Computed values

With MACE-MPA-0 (machine-learned potential), we obtain for TaTi3Si8 (C222) a highest zone-centre vibration of the computed cell of 373.8 cm⁻¹ and an energy of mixing from TiSi2 and TaSi2 in the Fddd structure of 4.929 meV/atom. With DFT (r2SCAN), we obtain for tetragonal MgSc$_3$Ag$_2$ (No. 123) (in the unit cell of MgSc$_3$Pd$_2$) a density of states within about 0.2 eV of the Fermi level of 0.822 states/eV per atom. With DFT (r2SCAN), we obtain for tetragonal MoCu$_4$ (No. 87) a density of 9.382 g/cm³, a mean distance to the nearest neighbour of 2.488 Å, a lattice constant a of 5.653 Å, a lattice constant c of 3.879 Å and a mean distance from the Cu site to its 12 nearest neighbours of 2.599 Å. With revTPSS, we obtain for MnRh2Al3 (P4/mmm) (+1.5% biaxial strain in the (001) plane) a density of states within about 0.2 eV of the Fermi level of 0.361 states/eV per atom, a spin polarisation near the Fermi level of 12.50 % and a largest spin moment on one atom of 2.429 μB. Calculations on triclinic B$_2$Al$_2$NAs$_2$P (No. 1) with DFT (r2SCAN) yield a hole mass (harmonic mean over directions) of 0.298 m_e, a highest zone-centre vibration of the computed cell of 768.8 cm⁻¹ and an energy of mixing from B2Al2NP3 and B2Al2NAs3 in the C2 structure of -8.526 meV/atom. With hybrid DFT (HSE06), we obtain for rhombohedral In$_3$Al$_2$AsSb$_4$ (No. 160) (under an applied pressure of 4.5 GPa) a computed smallest direct gap of 0.563 eV. Calculations on orthorhombic Mn$_2$SnS$_4$ (No. 65) with hybrid DFT (HSE06) yield a computed smallest direct gap of 2.104 eV and a largest spin moment on one atom of 4.545 μB. In experiments on unstrained W (β, Pm-3n), the band gap is 0 eV (a metal, no gap). With DFT-LDA, we obtain for A15 W (-1.2% equibiaxial strain in (110)) a computed band gap of 0.0 eV. With hybrid DFT (HSE06), we obtain for rhombohedral HfNbC (No. 160) (in the unit cell of TiNbC) a computed band gap of 0.0 eV. With HSEsol, we obtain for monoclinic MnWPt$_{10}$ (No. 12) (remark: not the ground state) a magnetic moment of 0.5 μB/atom. Calculations on monoclinic SrO$_2$ (No. 15) with PET-OMAD-S+D3(BJ) (machine-learned potential) yield a mean lattice thermal conductivity at 300 K of 5.307 W/(m K) and a mean lattice thermal conductivity at 300 K with a single isotope of each element of 5.318 W/(m K). With HSE06+D3, we obtain for SrCaCdI6 (P312) a highest zone-centre vibration of the computed cell of 175.5 cm⁻¹ and an energy of mixing from Ca2CdI6 and Sr2CdI6 in the P-31m structure of 1.446 meV/atom. Calculations on HfTiSe2Te2 (P3m1) with DFT (r2SCAN) yield a density of states within about 0.2 eV of the Fermi level of 0.264 states/eV per atom. Calculations on Cu (+2% uniaxial deformation along [110], cell otherwise fixed) with hybrid DFT (HSE06) yield a density of states within about 0.2 eV of the Fermi level of 0.227 states/eV per atom and a mean Fermi velocity of 14.46 10⁵ m/s. Calculations on Ni3PdAg (C2/c) with DFT (PBEsol) (remark: doubtful: it relaxed to a cell whose proportions differ from the given one's by over 8%) yield a volume of 13 Å³/atom. Calculations on tetragonal Nb$_3$Pd$_2$ (No. 139) (-3% equibiaxial strain in (001)) with DFT (r2SCAN) yield a density of states within about 0.2 eV of the Fermi level of 0.686 states/eV per atom, an energy relative to the unstrained cell of 37.65 meV/atom and a mean in-plane stress, positive in tension of -12.82 GPa. With PBEsol+DMFT, we obtain for Co5NiPt3 (P31m) a largest lasting moment of a d shell in the paramagnet of 1.214 μB, a largest instantaneous moment of a d shell of 1.768 μB and a mass enhancement of the quasiparticles of 2.828. With DFT (r2SCAN), we obtain for Hf2RhAu3 (P4mm) (+0.5% uniaxial strain along [110]) a lowest optical phonon at the zone centre (negative if imaginary) of 66.79 cm⁻¹. Calculations on monoclinic Ca$_2$CN$_2$Cl$_2$ (No. 12) with N12 yield a bulk modulus of 53 GPa. With DFT (PBEsol), we obtain for cubic ZrNiCuIn (No. 216) a formation energy of -0.4 eV/atom. With hybrid DFT (HSE06), we obtain for tetragonal Cr$_4$Ga (No. 87) a lowest optical phonon at the zone centre (negative if imaginary) of 210.4 cm⁻¹. With hybrid DFT (HSE06), we obtain for tetragonal Mg$_3$ZrAg$_4$ (No. 123) (remark: without LO-TO splitting) a highest zone-center phonon of 233 cm-1. Calculations on cubic PtPdNi$_4$ (No. 216) with hybrid DFT (HSE06) (remark: doubtful: the run may have ended in a false, metastable or unconverged electronic or spin state) yield a lowest optical phonon at the zone centre (negative if imaginary) of 106.8 cm⁻¹. Calculations on trigonal NbSi$_5$C$_6$ (No. 156) with DFT (r2SCAN) yield a formation energy of -0.2 eV/atom. With hybrid DFT (HSE06), we obtain for tetragonal In$_5$P$_3$Sb$_2$ (No. 119) a computed band gap of 0.5 eV. With hybrid DFT (HSE06), we obtain for cubic BeGaB (No. 216) a bulk modulus of 149 GPa. Calculations on tetragonal Au$_4$Pd$_3$ (No. 139) (in the unit cell of Au$_4$Cu$_3$) with PBEsol+DMFT yield a computed band gap of 0.0 eV. Calculations on monoclinic Cs$_2$Al$_2$P$_2$S (No. 12) with hybrid DFT (HSE06) yield a lowest optical phonon at the zone centre (negative if imaginary) of 49.48 cm⁻¹. With SevenNet-l3i5 (machine-learned potential), we obtain for tetragonal VGaFe$_2$ (No. 123) a shear modulus (Hill average) of 44.58 GPa, a Young's modulus (Hill average) of 124.1 GPa, an elastic constant C11 of 298.1 GPa, an elastic constant C12 of 103.9 GPa, an elastic constant C13 of 175.6 GPa and an elastic constant C33 of 214.4 GPa. In experiments on AuIn (phase not stated), the band gap is 0 eV (a metal, no gap). Calculations on cubic AuIn (No. 221) with hybrid DFT (HSE06) yield a computed band gap of 0.0 eV. With DFT (PBEsol), we obtain for trigonal CaAg$_2$SeTe (No. 156) an elastic constant C13 of 39.04 GPa, an elastic constant C33 of 81.27 GPa, an elastic constant C44 of 19.37 GPa, a Poisson's ratio (Hill average) of 0.338, a longitudinal speed of sound in a polycrystal of 3.587 km/s and a transverse speed of sound in a polycrystal of 1.775 km/s. With SevenNet-l3i5+D3(BJ) (machine-learned potential), we obtain for rhombohedral Ga$_2$SeS (No. 160) (+1% uniaxial deformation along [1-100], cell otherwise fixed) a lowest optical phonon at the zone centre (negative if imaginary) of 14.45 cm⁻¹.